Simulation summary

* Mn substituted for Si at the (101) twin boundary in TiSi2 (C54 structure), 1.24 solute atoms per nm², with a the shortest axis and c the longest: RPBE (remark: not checked against measurements) segregation energy from the same sort of site in bulk TiSi2 (negative if bound) at the most stable site -0.75 eV